Computed values

Within DD-RSH-CAM, interstitial Cl in Al2SbAs (P-4m2) (an ordered alloy) is found to have a distance from the Cl atom to its nearest neighbour, Al (charge +1) of 2.25 Å and a distance from the Cl atom to its nearest neighbour, Al (charge -1) of 2.44 Å.